Calculated properties

freestanding (001)-oriented Hf$_{0.5}$Zr$_{0.5}$O$_2$ thin film 6 cation layers thick, cut from the ferroelectric orthorhombic Pca2_1 phase, alternately stacked Hf and Zr planes, polar direction parallel to c, bare faces designated by the polarization of the bulk-truncated slab by r2SCAN+rVV10 (remark: not checked against measurements; the film left that phase as it relaxed, and what it became depends on the search) → excess stress per surface in the direction of the 5.04 Å cell edge (positive values tensile) 0.10 N/m, excess stress per surface transverse to the 5.04 Å cell edge (positive values tensile) 6.23 N/m, abs. excess shear stress (per face, along the 5.04 Å cell axis) 4.83 N/m